Simulation summary

Sr₃CdFe₂O₆ in C2/m
functional: DFT (PBE)
D(E) averaged from about 0.4 eV below to about 0.4 eV above E_F: 0.332 states/eV per atom
spin polarization P close to the Fermi level: -53.95 %
largest single-site spin moment (m_max): 2.995 μ_B

NaCl-type GaP
functional: RPBE
remark: doubtful
D(E) averaged from about 0.4 eV below to about 0.4 eV above E_F: 0.482 states/eV per atom

tetragonal WSi2 in I4/mmm
functional: DFT (PBEsol)
D(E) averaged from about 0.4 eV below to about 0.4 eV above E_F: 0.122 states/eV per atom

ScTi3N4 in R-3m
functional: AM05
D(E) averaged from about 0.4 eV below to about 0.4 eV above E_F: 0.341 states/eV per atom

Re₂C in P6₃/mmc, point defect S_{C}, 1 of 8 replaced
functional: r2SCAN+D3(BJ)
D(E) averaged from about 0.4 eV below to about 0.4 eV above E_F: 0.259 states/eV per atom

GaAl6 in C2/m, neutral Ga vacancy, 35-atom cell
functional: DFT (PBE)
D(E) averaged from about 0.4 eV below to about 0.4 eV above E_F: 0.401 states/eV per atom

MnFePdNi₅ in Amm2
functional: LAK
D(E) averaged from about 0.4 eV below to about 0.4 eV above E_F: 0.417 states/eV per atom
spin polarization P close to the Fermi level: -41.08 %
largest single-site spin moment (m_max): 3.777 μ_B

FeNiB2 in Amm2, neutral Fe-on-Ni antisite, 24-atom cell
functional: DFT (PBE)
remark: doubtful
D(E) averaged from about 0.4 eV below to about 0.4 eV above E_F: 0.438 states/eV per atom
spin polarization P close to the Fermi level: -7.65 %
net magnetic moment of the simulation cell (spin only): 5.17 μ_B
largest single-site spin moment (m_max): 1.070 μ_B